Simulation summary

| crystal | symmetry | method | result |
|---|---|---|---|
| Mo3O4 | P63/m | Meep, on r2SCAN | wire-grid extinction ratio at 193 nm 20.4 dB; wire-grid transmittance at 193 nm 36 % |
| intermetallic Pd₈Zn₉ (0 0 1) | Immm | DFT (r2SCAN) | surface energy 1.08 J/m² |